Simulation summary

Task: estimate the DFT (r2SCAN) result for a neutral Sc-on-Sb antisite in SrScSb [P4/nmm] (24-atom cell, from the pure elements).
Answer: energy of formation 4.68 eV

Q: What does hybrid DFT (HSE06) give for a neutral V(Sn) center (next to 5 Sb and 1 Te) in orthorhombic Sn₄Sb₃Te [Cmmm, #65] (32-atom host supercell, chemical potentials taken from the elemental phases) (remark: doubtful: it includes the strain energy of another functional's geometry)?
A: The energy of formation is 0.97 eV.

Q: What does r²SCAN+rVV10 give for a neutral Pt(Nb) center in tetragonal NiPtNb₂ [P4/mmm, #123] (32-atom host supercell, chemical potentials taken from the elemental phases)?
A: The energy of formation is -0.06 eV.

Task: estimate the DFT (r2SCAN) result for a neutral V(Ca) center in tetragonal MgCaBa [I4mm, #107] (27-atom host supercell, chemical potentials taken from the elemental phases).
Answer: energy of formation 1.17 eV

Task: estimate the hybrid DFT (HSE06) result for a neutral Fᵢ center in trigonal ordered Mg₀.₂₅Cd₀.₇₅Se₀.₂₅Te₀.₇₅ [P3m1, #156] (32-atom host supercell, chemical potentials taken from the elemental phases) (remark: doubtful: it includes the strain energy of another functional's geometry).
Answer: energy of formation -2.33 eV

Task: estimate the DFT (r2SCAN) result for a neutral K(Au) center in rhombohedral Bi₂AuK₅ [R3̄m, #166] (32-atom host supercell, chemical potentials taken from the elemental phases).
Answer: energy of formation 1.42 eV

Q: What does DFT-PBEsol give for a neutral Br vacancy in Li6PO5Br [F-43m] (52-atom cell, from the pure elements)?
A: The energy of formation is 4.32 eV.

Q: What does PET-OMAD-S (machine-learned potential) give for a neutral Pd(Pt) center in orthorhombic PdPtRuTa [Pmmm, #47] (32-atom host supercell, chemical potentials taken from the elemental phases)?
A: The energy of formation is 0.46 eV.

Task: estimate the DFT-PBEsol result for a neutral Bi interstitial in CsLiTlBi [R3m] (32-atom cell, from the pure elements).
Answer: energy of formation 0.85 eV

Q: What does r²SCAN+SOC give for a neutral Ti vacancy in Ti2WGe2 [P4/mbm] (30-atom cell, from the pure elements) (remark: doubtful: it includes the strain energy of another functional's geometry)?
A: The energy of formation is 2.96 eV.

Task: estimate the TM result for a neutral Al vacancy (site 2 of 2) in Ga4Al2PAs5 [R3] (48-atom cell, from the pure elements) (remark: doubtful: it includes the strain energy of another functional's geometry).
Answer: energy of formation 3.67 eV

Q: What does hybrid DFT (HSE06) give for a neutral V(W) center (next to 6 Se) in trigonal MoW₂Se₂Te₄ [P3m1, #156] (36-atom host supercell, chemical potentials taken from the elemental phases) (remark: doubtful: it includes the strain energy of another functional's geometry)?
A: The energy of formation is 5.04 eV.

Task: estimate the MACE-MPA-0 (machine-learned potential) result for a neutral O vacancy (site 1 of 4) in Cu2ZnO4 [R3m] (28-atom cell, from the pure elements).
Answer: energy of formation 0.64 eV

Q: What does DFT-PBEsol give for a neutral In(Bi) center in tetragonal BiIn₂Ca [P4/mmm, #123] (32-atom host supercell, chemical potentials taken from the elemental phases) (remark: doubtful)?
A: The energy of formation is 0.33 eV.

Task: estimate the DFT (LDA) result for a neutral V(Ti) center (15-fold site) in orthorhombic Al₃Ti₄ [Cmmm, #65] (supercell size: 28 atoms, chemical potential limit: Al-rich) (remark: doubtful: it includes the strain energy of another functional's geometry).
Answer: energy of formation 2.92 eV

Q: What does hybrid DFT (HSE06) give for a neutral V(N) center (next to 4 Sc) in orthorhombic Sc₂CaSiN₄ [Cmcm, #63] (48-atom host supercell, chemical potentials taken from the elemental phases) (remark: doubtful: it includes the strain energy of another functional's geometry)?
A: The energy of formation is 4.30 eV.